Computed values

Ru(acac)3 adsorbed on Ru(0001) precovered with 5.7 CO per nm², 1.59 nm² cell, acac: acetylacetonate; rev-vdW-DF2; minimum adsorbate–surface H–Ru distance: 1.95 Å; minimum adsorbate–surface O–Ru distance: 2.09 Å; minimum adsorbate–surface C–Ru distance: 2.19 Å; longest carbon-carbon bond length in the adsorbate: 1.51 Å; longest Ru-O bond length in the adsorbate: 2.07 Å; longest C-O bond length in the adsorbate: 1.42 Å